DFT results

We ran LDA (VWN) on a 2D slab of HfSTe (bilayer, 180° twist, Te on top of Hf) and found that its near-Fermi-level density of states (DOS, window half-width ≈ 0.2 eV) is 0.240 states/eV per atom.